r²SCAN gives diffusion of the pair of substitutional Ni and a vacancy on Ru sites along the Σ3 (111)[1-10] symmetric tilt grain boundary in CsCl-type RuAl (remark: not checked against measurements) a defect formation energy at the boundary minus that of the same defect in bulk RuAl of -0.78 eV.